Simulation summary

TlPdMg4 [#97] by r²SCAN => lattice constant a 6.793 Å, lattice constant c 5.493 Å, density 5.346 g/cm³, mean distance to the nearest neighbour 2.844 Å
ScZrY2P2 [#71], +0.8% biaxial strain in the (001) plane by r²SCAN => lattice constant a 4.052 Å, lattice constant b 4.076 Å, lattice constant c 15.32 Å, density 4.935 g/cm³, mean distance to the nearest neighbour 2.876 Å, shortest distance from Sc to its first shell of neighbours 2.840 Å
CoBa2O3 [#71] by r²SCAN => lattice constant a 3.863 Å, lattice constant b 4.023 Å, density 6.281 g/cm³, mean distance to the nearest neighbour 2.169 Å, mean distance from Co to its 4 nearest neighbours 1.944 Å
Si2S3O [#5], +3% biaxial strain in the (010) plane by HSE => lattice constant a 9.937 Å, lattice constant b 5.634 Å, lattice constant c 5.422 Å, density 2.131 g/cm³, mean distance to the nearest neighbour 1.886 Å, shortest distance from S to its first shell of neighbours 2.123 Å